Computed values

- Ga5AlP4Sb2 (space group P3m1): PET-OMAD-S (machine-learned potential) elastic constant C44 27.40 GPa, Poisson's ratio (Hill average) 0.291, Vickers hardness (empirical estimate) 4.786 GPa, longitudinal speed of sound in a polycrystal 4.876 km/s, transverse speed of sound in a polycrystal 2.646 km/s, elastic Debye temperature 310.4 K
- zinc tantalate (ZnTa2O6) (space group P42/mnm, no. 136): MACE-MPA-0 (machine-learned potential) elastic constant C44 75.51 GPa, Poisson's ratio (Hill average) 0.301, longitudinal speed of sound in a polycrystal 6.005 km/s, transverse speed of sound in a polycrystal 3.206 km/s, elastic Debye temperature 467.1 K
- Li-Ni compound LiNi5 (space group P-62m, no. 189): MACE-MPA-0 (machine-learned potential) elastic constant C44 51.35 GPa, Poisson's ratio (Hill average) 0.306, longitudinal speed of sound in a polycrystal 5.498 km/s, transverse speed of sound in a polycrystal 2.909 km/s, elastic Debye temperature 435.7 K
- CdCuGe2As4 (space group I-4, no. 82): MACE-MPA-0 (machine-learned potential) elastic constant C44 26.82 GPa, Poisson's ratio (Hill average) 0.339, longitudinal speed of sound in a polycrystal 3.986 km/s, transverse speed of sound in a polycrystal 1.968 km/s, elastic Debye temperature 227.5 K
- magnesium lanthanum copper antimonide MgLaCu2Sb2 (space group P-3m1, no. 164): PET-OMat-S (machine-learned potential) elastic constant C44 35.08 GPa, Poisson's ratio (Hill average) 0.322, longitudinal speed of sound in a polycrystal 3.932 km/s, transverse speed of sound in a polycrystal 2.014 km/s, elastic Debye temperature 241.1 K
- Co-Pt-Ni compound CoPt3Ni12 (space group P4/mmm, no. 123): EAM (force field) elastic constant C44 107.8 GPa, Poisson's ratio (Hill average) 0.340, longitudinal speed of sound in a polycrystal 4.913 km/s, transverse speed of sound in a polycrystal 2.417 km/s, elastic Debye temperature 359.9 K
- calcium hafnium iron oxide Ca2HfFeO6 (space group Fm-3m, no. 225): DFT (PBEsol) elastic constant C44 48.95 GPa, largest spin moment on one atom 1.651 μB, Poisson's ratio (Hill average) 0.322, longitudinal speed of sound in a polycrystal 7.085 km/s, transverse speed of sound in a polycrystal 3.633 km/s, elastic Debye temperature 537.3 K
- scandium bismuth telluride ScBiTe (space group P4/nmm, no. 129): HISS elastic constant C44 15.74 GPa, Poisson's ratio (Hill average) 0.318, longitudinal speed of sound in a polycrystal 3.624 km/s, transverse speed of sound in a polycrystal 1.871 km/s, elastic Debye temperature 208.1 K
- ZnSnO3 (space group R32): SevenNet-l3i5 (machine-learned potential) elastic constant C44 44.95 GPa, Poisson's ratio (Hill average) 0.355, longitudinal speed of sound in a polycrystal 5.772 km/s, transverse speed of sound in a polycrystal 2.738 km/s, elastic Debye temperature 401.5 K
- rutile WO2 (space group P42/mnm): PET-MAD-S 1.6 (machine-learned potential) elastic constant C44 156.6 GPa, Poisson's ratio (Hill average) 0.267
- manganese boride Mn2B3 (space group P63/mmc, no. 194): HISS elastic constant C44 316.8 GPa, Poisson's ratio (Hill average) 0.213, longitudinal speed of sound in a polycrystal 10.35 km/s, transverse speed of sound in a polycrystal 6.247 km/s, elastic Debye temperature 1047 K
- Zr-Rh-Co compound Zr4RhCo3 (space group P4/mmm, no. 123): MACE-MPA-0 (machine-learned potential) elastic constant C44 28.89 GPa, Poisson's ratio (Hill average) 0.391, longitudinal speed of sound in a polycrystal 4.656 km/s, transverse speed of sound in a polycrystal 1.972 km/s, elastic Debye temperature 259.5 K
- Mo2Ru3 (space group P3m1): PET-OMAD-S (machine-learned potential) elastic constant C44 12.43 GPa, Poisson's ratio (Hill average) 0.442
- titanium niobium cobalt silicide TiNbCo2Si4 (space group P-4m2, no. 115): SevenNet-0 (machine-learned potential) elastic constant C44 38.60 GPa, Poisson's ratio (Hill average) 0.401
- Ag-Pb compound Ag8Pb (space group I4/mmm, no. 139): DFT (PBEsol) elastic constant C44 39.76 GPa, Poisson's ratio (Hill average) 0.382, longitudinal speed of sound in a polycrystal 3.523 km/s, transverse speed of sound in a polycrystal 1.540 km/s, elastic Debye temperature 198.4 K
- Hf-W compound Hf5W4 (space group I4/mmm, no. 139): PET-OMAD-S (machine-learned potential) elastic constant C44 47.40 GPa, Poisson's ratio (Hill average) 0.348, longitudinal speed of sound in a polycrystal 3.542 km/s, transverse speed of sound in a polycrystal 1.712 km/s, elastic Debye temperature 216.2 K
- AlIn4P2As3 (space group R3m, no. 160): MACE-MPA-0 (machine-learned potential) elastic constant C44 21.03 GPa, Poisson's ratio (Hill average) 0.325, Vickers hardness (empirical estimate) 3.769 GPa, longitudinal speed of sound in a polycrystal 4.501 km/s, transverse speed of sound in a polycrystal 2.293 km/s, elastic Debye temperature 254.9 K
- AlBP2 (space group R3m, no. 160): PET-MAD-S 1.6 (machine-learned potential) elastic constant C44 63.08 GPa, Poisson's ratio (Hill average) 0.218, Vickers hardness (empirical estimate) 11.18 GPa, longitudinal speed of sound in a polycrystal 8.878 km/s, transverse speed of sound in a polycrystal 5.333 km/s, elastic Debye temperature 698.3 K
- ScTiP2 (space group P4/mmm): PET-OMAD-S (machine-learned potential) elastic constant C44 42.64 GPa, Poisson's ratio (Hill average) 0.255, longitudinal speed of sound in a polycrystal 7.224 km/s, transverse speed of sound in a polycrystal 4.143 km/s, elastic Debye temperature 540.5 K
- Lu-Hg-Sn compound LuHgSn2 (space group P4/nmm, no. 129): PET-OMAD-S (machine-learned potential) elastic constant C44 26.31 GPa, Poisson's ratio (Hill average) 0.324, longitudinal speed of sound in a polycrystal 3.030 km/s, transverse speed of sound in a polycrystal 1.545 km/s, elastic Debye temperature 180.2 K
- iron vanadium indium nitride FeV2InN (space group P4/mmm, no. 123): PET-OMat-S (machine-learned potential) elastic constant C44 83.40 GPa, Poisson's ratio (Hill average) 0.301, longitudinal speed of sound in a polycrystal 5.642 km/s, transverse speed of sound in a polycrystal 3.011 km/s, elastic Debye temperature 429.4 K
- Sc-Ti-Mn-Pt compound Sc4TiMnPt6 (space group P-3m1, no. 164): PET-OMat-S (machine-learned potential) elastic constant C44 44.02 GPa, Poisson's ratio (Hill average) 0.283, longitudinal speed of sound in a polycrystal 4.473 km/s, transverse speed of sound in a polycrystal 2.462 km/s, elastic Debye temperature 316.9 K
- Rb2Sc2Bi2Se (space group I4/mmm): PET-OMat-S (machine-learned potential) elastic constant C44 6.79 GPa, Poisson's ratio (Hill average) 0.241, longitudinal speed of sound in a polycrystal 2.900 km/s, transverse speed of sound in a polycrystal 1.694 km/s, elastic Debye temperature 169.7 K
- Hg2SnSiP4 (space group I-4): PET-OMAD-S+D3(BJ) (machine-learned potential) elastic constant C44 42.46 GPa, Poisson's ratio (Hill average) 0.325, longitudinal speed of sound in a polycrystal 4.414 km/s, transverse speed of sound in a polycrystal 2.245 km/s, elastic Debye temperature 266.6 K